Computed values

DFT (r2SCAN) run on PrSn2 (Cmmm) finished: bare plasma frequency ω_pl = 4.29 eV, Fermi velocity v_F (rms) = 6.98 ×10⁵ m/s, ρ·λ = 19.9 ×10⁻¹⁶ Ω m², lowest plasma frequency ω_p = 3.56 eV, ω_p,max = 4.70 eV, product of bulk resistivity and mean free path (ρ_0λ) along the optimal axis = 16.7 ×10⁻¹⁶ Ω m²
r²SCAN+rVV10 run on EuAg2SnSe4 (I222) finished: absolute local spin moment on Eu including SOC = 6.88 μ_B
DFT (r2SCAN) run on trigonal BaVAsO₆ (P312, #149) finished: conduction-band effective mass parallel to the ab plane = 0.91 mₑ, conduction-band effective mass along c = 6.7 mₑ
r²SCAN+rVV10 shifted to the HSE06 gap run on Fr2Pd3S4 (Fmmm) finished: computed absorption onset relative to the band gap = 0.15 eV, photon energy at which the direct absorption coefficient reaches 10 μm⁻¹ = 2.76 eV, optical absorption coefficient for vertical transitions at a wavelength of 589 nm = 0.00 per μm, ideal PCE at 0.5 μm absorber thickness (direct transitions only) = 11.3 %